First-principles data

Si(110) with a monolayer of F (one on each outermost Si atom), etch step F2(g) → F (on a further Si) + F (on the site's neighbour Si), with the surface's Si-Si parted (the first reaction of F2 near the Si-Si chain bond of (*Si)(*SiF)2SiF), 1.25 nm² cell | r2SCAN+rVV10 | change in outward dipole moment per cell from the initial surface to the transition state: -0.06 e Å | out-of-plane dipole change per cell with the reaction products still adsorbed (relative to the surface before reaction, positive outwards): -0.04 e Å
Si0.5Ge0.5(100)-(2×1), with one F on each dimer atom, etch step (*Ge)(*Si)(*SiF)GeF + HF(g) → (*Ge)(*SiF)GeF2 + *SiH (HF breaking the Ge-Si back bond), at the Ge that starts bonded to F at 1.75, Si at 2.40, Si at 2.47 and Ge at 2.44 Å, whose 2.40 Å bond breaks, 1.22 nm² cell | r2SCAN+rVV10 (remark: one random arrangement of the alloy) | change in outward dipole moment per cell from the initial surface to the transition state: 0.03 e Å | Hirshfeld partial charge on the reacting silicon in the transition state: -0.06 e | Hirshfeld partial charge on the reacting germanium in the transition state: 0.29 e | Hirshfeld partial charge on the reacting fluorine in the transition state: -0.10 e | Hirshfeld partial charge on the reacting hydrogen in the transition state: 0.07 e | out-of-plane dipole change per cell with the reaction products still adsorbed (relative to the surface before reaction, positive outwards): -0.07 e Å
Ge(111) with a monolayer of H (one on each outermost Ge atom), etch step (*Ge)GeH(OH)2 → *GeH + Ge(OH)2(g) (Ge(OH)2 leaving), 1.25 nm² cell | r2SCAN+rVV10 | change in outward dipole moment per cell from the initial surface to the transition state: -0.14 e Å | Hirshfeld partial charge on the reacting hydrogen in the transition state: -0.09 e | change in supercell dipole along the outward surface normal, from the pre-reaction surface to the post-reaction surface free of gaseous products: 0.03 e Å
chlorinated α-Al2O3(0001), with 5.1 terminal Cl and 5.1 bridging OH per nm², reaction O-H* + AlMe3 → O-AlMe2* + CH4 (first ligand exchange), 1.37 nm² cell | r2SCAN+rVV10 | change in slab dipole per cell along the outward normal from before to after the step, once any volatile product has left: 0.24 e Å
monolayer WSe2, etch step ClF3(g) → ClF2 (near the surface, with no covalent bond to it) + F (on 1 Se), where the ClF2 is held as an anion (ClF3 breaking its Cl-F bond), 1.51 nm² cell | r2SCAN+rVV10 | change in outward dipole moment per cell from the initial surface to the transition state: -0.47 e Å | out-of-plane dipole change per cell with the reaction products still adsorbed (relative to the surface before reaction, positive outwards): -1.31 e Å
α-cristobalite SiO2(101) with 4.9 single silanols per nm², etch step (*O)SiCl3 + Cl2(g) → *OCl + SiCl4(g) (Cl2 breaking the last Si-O back bond; once the site has reacted with 2 HCl), 1.63 nm² cell | r2SCAN+rVV10 | change in supercell dipole along the outward surface normal, from the pre-reaction surface to the post-reaction surface free of gaseous products: 0.18 e Å
AlN(10-10), with one NH2 on each top Al and one H on each top N, etch step *Al + *NH + HCl(g) + H2O(g) → *Al-Cl + *NH-H + H2O(g) (HCl splitting its H-Cl bond over Al and NH, with H2O as the proton's relay), 0.93 nm² cell | r2SCAN+rVV10 | change in supercell dipole along the outward surface normal, from the pre-reaction surface to the post-reaction surface free of gaseous products: -0.30 e Å
amorphous HfO2 with 6.7 OH per nm², reaction O-H* + TiCl4 → O-TiCl3* + HCl (first ligand exchange), 1.19 nm² cell | r2SCAN+rVV10 (remark: one patch of a glass that a learned potential made) | change in slab dipole per cell along the outward normal from before to after the step, once any volatile product has left: -0.42 e Å